formula  space group  method  result
Zr5Ga  P-62m, No. 189  r2SCAN meta-GGA  resistivity times mean free path along worst axis 23.6 ×10⁻¹⁶ Ω m²
KY(TeO3)2  Pnma, No. 62  r2SCAN meta-GGA  hole mass (along a) 0.99 m_e; hole mass (along c) 2.3 m_e; hole mass (along b) 4.7 m_e
Hf2TaBi  P4/mmm  r2SCAN meta-GGA  colour CIELAB (L*) 76; colour CIELAB (a*) 3; colour CIELAB (b*) 1; colour CIELAB (C*) 4
NaBiTeS  R3m, No. 160  HSE06 hybrid DFT  theoretical least direct gap 2.12 eV; theoretical band gap with spin-orbit coupling 1.08 eV; theoretical least direct gap with spin-orbit coupling 1.08 eV